Simulation summary

According to optB88-vdW, TaCoIr2 (I-4m2) has a density of states within about 0.2 eV of the Fermi level of 0.946 states/eV per atom and a mean Fermi velocity of 2.709 10⁵ m/s.